| crystal | space group | case | method | remark | result |
|---|---|---|---|---|---|
| sphalerite ZnTe | - | carbon incorporated on the zinc sublattice | r²SCAN+rVV10 | the spin is unsure | C site-projected magnetic moment inside the PAW augmentation sphere, defect charge -2 0.79 μB; C site-projected magnetic moment inside the PAW augmentation sphere, defect charge -3 0.40 μB |
| α-TeO2 | P41212 | interstitial C | r2SCAN | the spin is unsure; a lower state may be missing; this charge state isn't settled | C site-projected magnetic moment inside the PAW augmentation sphere, defect charge -1 0.26 μB |
| Al$_3$YN$_4$ | Cm | interstitial carbon atom, ordered alloy | r2SCAN | the spin is unsure; a lower state may be missing | C site-projected magnetic moment inside the PAW augmentation sphere, defect charge +1 0.12 μB; C site-projected magnetic moment inside the PAW augmentation sphere, defect charge 0 0.33 μB; C site-projected magnetic moment inside the PAW augmentation sphere, defect charge -1 0.12 μB |
| cubic Sc$_2$O$_3$ | - | carbon incorporated on the oxygen sublattice | r2SCAN | the spin is unsure; this charge state isn't settled | C site-projected magnetic moment inside the PAW augmentation sphere, defect charge +3 0.39 μB; C site-projected magnetic moment inside the PAW augmentation sphere, defect charge +2 0.68 μB; C site-projected magnetic moment inside the PAW augmentation sphere, defect charge +1 0.34 μB; C site-projected magnetic moment inside the PAW augmentation sphere, defect charge -1 0.36 μB |
| ordered In$_{0.125}$Al$_{0.875}$N | Cm | interstitial carbon atom, ordered alloy | r2SCAN | the spin is unsure; a lower state may be missing | C site-projected magnetic moment inside the PAW augmentation sphere, defect charge +1 0.14 μB; C site-projected magnetic moment inside the PAW augmentation sphere, defect charge 0 0.39 μB; C site-projected magnetic moment inside the PAW augmentation sphere, defect charge -1 0.13 μB |
| ordered Hf$_{0.5}$Zr$_{0.5}$O$_2$ | P-1 | carbon incorporated on the zirconium sublattice, ordered alloy | r2SCAN | this charge state isn't settled | C site-projected magnetic moment inside the PAW augmentation sphere, defect charge +3 0.00 μB; C site-projected magnetic moment inside the PAW augmentation sphere, defect charge -1 0.43 μB |